DFT results

With rVV10, we obtain for CrSe2 (No. 194) a lowest q = 0 optical phonon frequency ν_opt (minus sign if imaginary) of 33.32 1/cm.
With DFT (PBEsol), we obtain for Na2YTe2F (No. 65) a lowest q = 0 optical phonon frequency ν_opt (minus sign if imaginary) of 25.95 1/cm.
With DFT (r2SCAN), we obtain for W2Nb3 (No. 69) a lowest q = 0 optical phonon frequency ν_opt (minus sign if imaginary) of 71.48 1/cm.
Calculations on InFeNAs (P3m1) with DFT (PBEsol) yield a lowest q = 0 optical phonon frequency ν_opt (minus sign if imaginary) of 20.43 1/cm.
With PET-OMat-S (machine-learned potential), we obtain for PrAlO2S (No. 123) a lowest q = 0 optical phonon frequency ν_opt (minus sign if imaginary) of -204.4 1/cm.
With MACE-MPA-0 (machine-learned potential), we obtain for Hf3MoC4 (Pm-3m) a lowest q = 0 optical phonon frequency ν_opt (minus sign if imaginary) of 137.1 1/cm.
With PET-MAD-S 1.6 (machine-learned potential), we obtain for In2AlAs2Sb (No. 119) a lowest q = 0 optical phonon frequency ν_opt (minus sign if imaginary) of 46.63 1/cm.
With DFT (PBEsol), we obtain for an isolated sheet of ordered GeS0.5Se0.5 a lowest q = 0 optical phonon frequency ν_opt (minus sign if imaginary) of -92.57 1/cm.
With DFT-LDA, we obtain for Mg2ZnO3 (No. 164) (-2% (0001) biaxial strain) a lowest q = 0 optical phonon frequency ν_opt (minus sign if imaginary) of 153.3 1/cm.
With PET-MAD-S 1.6 (machine-learned potential), we obtain for Ti3WIrCu5 (No. 38) a lowest q = 0 optical phonon frequency ν_opt (minus sign if imaginary) of -90.99 1/cm.
Calculations on TiSiO4 (No. 65) (keeping the GeSiO4 lattice) with DFT (PBEsol) yield a lowest q = 0 optical phonon frequency ν_opt (minus sign if imaginary) of 113.0 1/cm.
Experimentally, unstrained BaTiO3 (P4mm) has an electronic permittivity of 5.76 (approximate, square of visible refractive index 2.4) and a size of the birefringence of 0.07 (single crystal). Experimentally, unstrained BaTiO3 (cubic) has a refractive index of 2.42 (at 633 nm, above Curie temperature). With DFT (PBE), we obtain for rhombohedral BaTiO3 (R3m) (-2% biaxial strain in the (0001) plane) a lowest q = 0 optical phonon frequency ν_opt (minus sign if imaginary) of 159.2 1/cm, a direction-averaged optical dielectric constant of 5.731, a polarization-averaged long-wavelength refractive index of 2.394 and a signed birefringence (n_ε − n_ω) of -0.101.